First-principles data

r²SCAN gives ZnBi2 (P-3m1) (+5.4% shear strain between [1-100] and [0001]) (remark: doubtful: the cells may differ in a second way, such as a distortion that only some of them made, so their differences needn't come from the stated change) a DOS within ~0.2 eV of EF of 0.357 states/eV per atom. GW (G₀W₀@HSE06) predicts that trigonal Ga2Al4P5As (No. 156) has a computed lowest direct band-gap energy E_dir of 2.957 eV. revTPSS gives NbMo7 (P4/mmm) (at 10 GPa) a DOS within ~0.2 eV of EF of 0.526 states/eV per atom. PBEsol predicts that rhombohedral PbCdTe2 (No. 160) has a computed lowest direct band-gap energy E_dir of 1.325 eV.